{"compound": "Ba2MgBi2", "space_group": "Cmc21", "system": "(100) surface, 7.5 Å film", "method": "r2SCAN meta-GGA", "electron affinity [eV]": 3.15}
{"compound": "Ti3Ta2C4", "space_group": "C2/m, No. 12", "system": "substitutional niobium impurity at the tantalum site (Nb_{Ta}), substituted fraction x = 1/6", "method": "r²SCAN+SOC", "substitution energy [eV]": 0.11}
{"compound": "YGa3", "space_group": "Pm-3m", "system": "neutral Y interstitial, 32-atom cell, Y-rich", "method": "AM05", "remark": "doubtful: it includes the strain energy of another functional's geometry", "formation energy [eV]": -0.31}
{"compound": "BaIr2Sn2", "system": "(010) film, about 12 Å thick (on the ordered crystal's own axes), with Si for the outermost Sn", "method": "DFT (PBEsol)", "mean distance to the nearest neighbour [Å]": 2.612, "height between the outermost atoms [Å]": 9.376, "distance from a replaced site to the nearest atom of the rest of the film [Å]": 2.220}
{"compound": "PbSnSSe", "space_group": "R-3m, No. 166", "system": "(10-10) surface plane, 4.8 Å slab", "method": "r2SCAN meta-GGA", "remark": "doubtful: a label or description may not fit the structure that was computed", "electron affinity [eV]": 4.08}
{"compound": "CaPuO4", "space_group": "R-3m", "system": "(11-20) surface, 5.8 Å film", "method": "DFT (PBEsol)", "largest spin moment on one atom [μB]": 2.602}
{"compound": "PtAu4Ag", "space_group": "Cmc21, No. 36", "system": "(010) surface plane, 14.8 Å slab", "method": "r2SCAN meta-GGA", "remark": "doubtful: the cells may differ in a second way, such as a distortion that only some of them made, so their differences needn't come from the stated change", "density of states within about 0.2 eV of the Fermi level [states/eV per atom]": 0.322}
{"compound": "Ti2Ta2Ru3Cu", "space_group": "R3m", "system": "Ag substituting for Cu, 1 in 4", "method": "DFT (PBEsol)", "substitution energy [eV]": 0.86}
{"compound": "K2NbRuO6", "space_group": "Fm-3m, No. 225", "system": "substitutional sulfur impurity at the oxygen site (S_{O}), substituted fraction x = 1/24", "method": "SG4", "density of states within about 0.4 eV of the Fermi level [states/eV per atom]": 0.481}
{"compound": "Ti6PtNiSi8", "space_group": "Pm", "system": "neutral Ti vacancy (site 2 of 6), 32-atom cell, from the pure elements", "method": "r2SCAN meta-GGA", "remark": "doubtful: it includes the strain energy of another functional's geometry", "formation energy [eV]": 2.82}
{"compound": "AgCu2SnSe4", "space_group": "I-42m, No. 121", "system": "substitutional bismuth impurity at the tin site (Bi_{Sn}), substituted fraction x = 1/4", "method": "DFT (PBEsol)", "density of states within about 0.4 eV of the Fermi level [states/eV per atom]": 0.480}
{"compound": "BaAgBiSe3", "space_group": "P21/m, No. 11", "system": "(010) surface plane, 6.4 Å slab", "method": "SevenNet-l3i5 (machine-learned potential)", "surface energy [J/m2]": 0.39}
{"compound": "Sc2MoCr", "space_group": "P4mm, No. 99", "system": "neutral molybdenum vacancy (V_{Mo}), cell size N_atoms = 32", "method": "HSE06 hybrid DFT", "density of states within about 0.4 eV of the Fermi level [states/eV per atom]": 0.626}
{"compound": "Sc2Ag3Ga2", "space_group": "Cmmm, No. 65", "method": "DFT (PBEsol)", "density of states within about 0.2 eV of the Fermi level [states/eV per atom]": 0.561, "shear modulus (Hill average) [GPa]": 40.05, "Young's modulus (Hill average) [GPa]": 105.2, "Poisson's ratio (Hill average)": 0.314, "longitudinal speed of sound in a polycrystal [km/s]": 4.446, "transverse speed of sound in a polycrystal [km/s]": 2.317}
{"compound": "MgCu3Ga2", "space_group": "P63/mmc, No. 194", "method": "DFT (PBEsol)", "density of states within about 0.4 eV of the Fermi level [states/eV per atom]": 0.286}
{"compound": "Sc4PAsSb2", "space_group": "P2/m", "system": "Se substituting for As, 1 in 4", "method": "r2SCAN meta-GGA", "density of states within about 0.4 eV of the Fermi level [states/eV per atom]": 0.210}
{"compound": "Zr6CoIn2", "space_group": "P-62m, No. 189", "method": "r²SCAN+rVV10", "density of states within about 0.4 eV of the Fermi level [states/eV per atom]": 1.062}
{"compound": "SrMg2Bi2", "space_group": "C2/m, No. 12", "system": "(110) surface plane, 9.0 Å slab", "method": "HSE06 hybrid DFT", "theoretical band gap [eV]": 1.17}
{"compound": "Pd3NiZn2", "space_group": "Cmmm, No. 65", "system": "(010) surface plane, 19.0 Å slab", "method": "HISS", "remark": "doubtful: it includes the strain energy of another functional's geometry", "surface energy [J/m2]": 1.32}
{"compound": "SrLaTi2O6", "space_group": "Pmn21", "system": "neutral La-on-Sr antisite, 40-atom cell, from the pure elements", "method": "OFR2", "remark": "doubtful: it includes the strain energy of another functional's geometry", "formation energy [eV]": -0.32}
{"compound": "Hf2ZrNbS8", "space_group": "P3m1, No. 156", "system": "substitutional bromine impurity at the sulfur site (Br_{S}) (site 1 of 8), substituted fraction x = 1/32", "method": "DFT (PBEsol)", "density of states within about 0.4 eV of the Fermi level [states/eV per atom]": 0.306}
{"compound": "beta-PbO", "space_group": "Pbcm", "system": "Si substituting for Pb, 1 in 16", "method": "HSE06 hybrid DFT", "theoretical widest gap near the Fermi level [eV]": 1.549, "theoretical gap between filled and empty levels [eV]": 1.320, "experiment": "undoped PbO (massicot, Pbcm): band gap = 2.8 eV"}
{"compound": "PdPS (palladium phosphide sulfide)", "space_group": "Pbcn, No. 60", "system": "two-dimensional structure, number of layers: 2", "method": "r²SCAN+D3(BJ)", "electron affinity [eV]": 4.60}
{"compound": "Hf2NbTe2", "space_group": "I4/mmm, No. 139", "system": "two-dimensional structure, number of layers: 3", "method": "r²SCAN+D3(BJ)", "remark": "doubtful", "density of states within about 0.2 eV of the Fermi level [states/eV per atom]": 0.498}
{"compound": "Hg2Zn5S4Se3", "space_group": "Cm", "system": "neutral Hg vacancy (next to 1 S and 3 Se), 42-atom cell, from the pure elements", "method": "MACE-MPA-0+D3(BJ) (machine-learned potential)", "formation energy [eV]": 0.88}
{"compound": "KLiMnCl6", "space_group": "P312, No. 149", "method": "r2SCAN meta-GGA", "largest spin moment on one atom [μB]": 2.995}
{"compound": "Ba4Pd3", "space_group": "I-43d, No. 220", "system": "neutral barium vacancy (V_{Ba}), cell size N_atoms = 28", "method": "DFT (PBEsol)", "density of states within about 0.4 eV of the Fermi level [states/eV per atom]": 0.487}
{"compound": "Co2Ni", "system": "(001) film, about 10 Å thick ({100} on the underlying cubic axes), with Ru for the outermost Co", "method": "r2SCAN meta-GGA", "largest spin moment on one atom [μB]": 1.959}
{"compound": "Sc4O5", "space_group": "I4/m, No. 87", "system": "neutral oxygen vacancy (V_{O}) (5-fold site), cell size N_atoms = 36", "method": "DFT (PBEsol)", "density of states within about 0.4 eV of the Fermi level [states/eV per atom]": 0.313}
{"compound": "Ti4SiC2Sb", "space_group": "P-6m2, No. 187", "system": "neutral antimony vacancy (V_{Sb}), cell size N_atoms = 32", "method": "r²SCAN+SOC", "density of states within about 0.4 eV of the Fermi level [states/eV per atom]": 0.509}
{"compound": "Sc2CS", "space_group": "P63/mmc, No. 194", "system": "substitutional arsenic impurity at the sulfur site (As_{S}), substituted fraction x = 1/8", "method": "HSE06 hybrid DFT", "density of states within about 0.4 eV of the Fermi level [states/eV per atom]": 0.091}
{"compound": "FrCdP", "space_group": "P4/nmm, No. 129", "method": "HSEsol+SOC", "mean electron effective mass [m_e]": 0.10}